Simulation summary

Zn4CuPt15 in P4/mmm
functional: r2SCAN meta-GGA
unscreened Drude plasma frequency ħω_p: 5.70 eV
minimum unscreened plasma energy over polarizations: 5.56 eV
localized surface plasmon resonance quality factor −ε1/ε2 at 633 nm: 0.52
solar energy absorption of an opaque layer: 29 %
T_lum (film thickness 10 nm): 19 %
spectral width of the hyperbolic regime: 0.00 eV

Ga2Au4MgY in R-3m
functional: r2SCAN meta-GGA
Fermi-level density of states g(EF) in the presence of SOC: 0.33 per eV per atom

NbFeKTe3 in P2_1/m
functional: r²SCAN+rVV10
mean atomic volume: 27.6 Å^3/atom

TiCu3Au4 in Pmma
functional: r2SCAN meta-GGA
Im ε_inter at ħω = 3 eV: 15
Im ε_inter at ħω = 5 eV: 6.2

Cu6InGa in Pmm2
functional: r2SCAN meta-GGA
real dielectric function ε1(633 nm): -13
ε2 at 633 nm: 4.0

Ca2Pd4GeSi in P-3m1
functional: r2SCAN meta-GGA
enthalpy of formation: -0.72 eV per atom

MgIr4Zn8 in I4/mmm
functional: r2SCAN meta-GGA
Fermi-level DOS projected onto Ir 5d orbitals (per eV per Ir atom): 0.45
Fermi-level DOS projected onto Zn 3d orbitals (per eV per Zn atom): 0.014

Fe2Mo2O7(SeO3)2·H2O in C2/c
functional: r²SCAN+U
K0: 49 GPa

HgGeSe in P3m1
functional: r²SCAN+rVV10
ab-plane effective electron mass: 0.20 mₑ
effective electron mass in the c direction: 0.28 mₑ

Zn4NbZr5 in P4/mmm
functional: r2SCAN meta-GGA
mean atomic volume: 18.9 Å^3/atom

K3Ce2VSe6 in C2/m
functional: r²SCAN+rVV10
computed band gap Eg: 0.00 eV

Mg3RhBi in Pmma
functional: r2SCAN meta-GGA
450 nm reflectance: 54 %
550 nm reflectance: 51 %
633 nm reflectance: 54 %
650 nm reflectance: 55 %

Al2Ir2La in I4/mmm
functional: r2SCAN meta-GGA
dNN(Ir–Al): 2.52 Å
dNN(La–Ir): 3.18 Å

VMo2NiP4 in P-3m1
functional: r2SCAN meta-GGA
remark: metallic, and in good metals electrons carry most of the heat
B/G: 1.44
longitudinal speed of sound: 7.27 km s⁻¹
S-wave velocity VS: 4.36 km s⁻¹
Debye-averaged speed of sound: 4.83 km s⁻¹
Debye temperature: 600 K
minimal lattice thermal conductivity (k_min): 1.6 W m⁻¹ K⁻¹

Y10Si6B in P-31m
functional: r2SCAN meta-GGA
Fermi-level DOS projected onto Y 4d orbitals (per eV per Y atom): 0.59
Fermi-level DOS projected onto Si 3p orbitals (per eV per Si atom): 0.11
Fermi-level DOS projected onto B 2p orbitals (per eV per B atom): 0.43

PuTl3Sb2Te6 in C2/m, 121Sb Mössbauer spectrum
functional: r²SCAN+rVV10
Sb isomer shift δ (vs. InSb): -6.75 mm/s
e²qQ for Sb: 1.32 mm/s
main component Vzz of the EFG tensor at Sb: -3.01 ×10²¹ V/m²
(Vxx − Vyy)/Vzz at the Sb site: 0.25